Calculated properties

1. aqueous-phase ligand substitution ([Cu(H₂O)₄]⁺ + C₆H₅N₃ → [Cu(C₆H₅N₃)(H₂O)₂]⁺ + 2 H₂O), ligand, in any protonation state: benzotriazole: LC-ωPBE-D3(BJ)/SMD//B3LYP-D4 with no outer waters (remark: the same calculation in ωB97M-V/SMD missed its lab check; the method's mean absolute error on like measurements is 8.8 log units) log K for binding at 25 °C 7.1
2. LiLaBi₂ [P4/nmm, No. 129], r2SCAN structure: r²SCAN+SOC + Boltzmann transport with a constant mean free path (remark: not checked against measurements; without dispersion, so weakly bound layers or chains may lie too far apart) transverse orbital magnetoresistance Δρ/ρ at Bλ = 100 T nm (averaged over three axes) 6.4 %, transverse orbital magnetoresistance Δρ/ρ at Bλ = 1000 T nm (averaged over three axes) 110 %, ordinary (orbital) longitudinal magnetoresistance averaged over three axes at a field–mean-free-path product of 100 T nm 4.3 %, ordinary (orbital) longitudinal magnetoresistance averaged over three axes at a field–mean-free-path product of 1000 T nm 47 %
3. BN [F-43m], S on N's site at the intrinsic stacking fault on (111), charge +1: PBEsol on r²SCAN geometries (remark: not checked against measurements) dopant segregation energy at the site closest to the fault plane, taken from the side of the polar fault with the lower dopant energy, negative values meaning segregation is favored -0.099 eV, dopant segregation energy at the most favorable site near the fault, taken from the side of the polar fault with the lower dopant energy, negative values meaning segregation is favored -0.121 eV
4. I atom transfer from adsorbed TaI₄ to the Si-terminated TaSi₂(101̄2) surface, leaving TaI₃*: harmonic transition-state theory on optB88-vdW//rev-vdW-DF2 (remark: the same calculation in rev-vdW-DF2 missed its lab check on barriers; the surface itself rearranges) log10 of the reverse reaction rate per site in s⁻¹ at unit coverages and 300 °C 7.4
5. TiSi₂(001) (Strukturbericht C54, clean surface), surface Si atom (bonded to 3 Si and 4 Ti, and to N of the adsorbate; level with the adsorbate-free surface's top heavy atom) beside intact adsorbed benzotriazole, coverage 0.64 per nm²: r²SCAN ΔSCF on r²SCAN+rVV10 geometries (remark: its lab check passed, but had no case like this; the thin slab distorts; the surface is metastable, as it has a lower form) binding energy of the Si 2p3/2 photoemission line (zero at the Fermi level, calibrated using one measured line) 99.57 eV, binding energy offset of the silicon 2p3/2 photoemission peak from the substrate's own peak 0.59 eV, initial-state component of the Si 2p3/2 binding energy shift with respect to the substrate line 0.54 eV, ΔBE_final(Si 2p3/2) vs. substrate peak 0.05 eV
6. reaction Ru(CH2CHCHCH2)(PhEt)* + O* → Ru(cyclo[C(CHCH3)CHCHCHCHCH])(CH2CHCHCH2)* + OH* on Ru(10-11), PhEt: ethylbenzene: RPBE//rev-vdW-DF2 (remark: this method puts whole depositions too far uphill; a bond is so stretched that an adsorbate may be little more than its pieces) surface reaction energy ΔE, each adsorbate in its own cell 0.20 eV
7. wurtzite GaN [P63mc], Sn on Ga's site: DD-RSH-CAM (remark: this method missed its lab check) highest stable charge state 1 e, lowest stable charge state 0.00 e
8. [MoO₃(C₂H₄NO₂)(H₂O)]− in water, distorted octahedral, singlet, ligand bound by 1 amine N and 1 carboxyl O; ligand, in any protonation state: glycinate: ωB97M-V/SMD//B3LYP-D4 with no outer waters ε_HOMO -9.914 eV, E(LUMO) (may correspond to a diffuse state) 0.786 eV, solvation energy ΔE_solv in implicit solvent -377.0 kJ/mol, electric dipole moment μ (centre-of-mass origin) 14.02 D
9. wurtzite AlN with Zn on 8.33% of the cation sites and Hf on 8.33% of the cation sites, (0001) film at -3% biaxial strain, one quasi-random Al40Zn4Hf4N48 cell, single domain: r2SCAN (remark: not checked against measurements) piezoelectric stress coefficient e33 1.19 C/m², piezoelectric stress coefficient e31 -0.81 C/m², piezoelectric stress coefficient e15 -0.53 C/m², e31,f piezoelectric coefficient of a substrate-clamped film -1.17 C/m²
10. sapphire (Al₂O₃), oxygen-site selenium (SeO), net spin 1 μB at charge +3 and 0 μB at charge +2, in a metastable form at charge +3 and +2: HISS (remark: one charge is never the lowest (negative U); this method missed its lab check) transition level ε(3+/2+) measured from the VBM 3.11 eV, transition level ε(3+/2+) measured down from the CBM 6.34 eV
11. hydroxyl-covered anatase TiO₂(001) with a terminal OH density of 4.7 × 10¹⁴ cm⁻², surface O atom (bonded to H and Ti; accepting an H bond from O, donating an H bond to O; 0.1 Å below the surface's top heavy atom; O-Ti 1.77 Å; one of 3 alike): r²SCAN+rVV10 (remark: the real surface's full reconstruction is left out) bond length d(O-H) 1.00 Å, hydrogen-bond distance from the donated H to the O acceptor 1.57 Å, H···A distance as acceptor A in O–H···A 2.25 Å
12. clean (110) surface of molybdenum, reaction InMe3 → InMe2* + Me* (InMe3 = trimethylindium) at a full inhibitor layer of (dimethylamino)trimethylsilane (bound by SiMe3(NMe2) → SiC5H14N* + ½ H2; 2.0 per nm²), 1.54 nm² cell, gas at 10 Pa: transition-state theory on optB88-vdW//r²SCAN+rVV10 (remark: not checked against measurements; from a constrained structure, not a true saddle; other bonds change too; the inhibitors move aside, over an unknown barrier; the top may be a constrained point on the way into the layer; with estimated vibrations) log10 of the back-reaction rate constant in s⁻¹ at 250 °C -7.6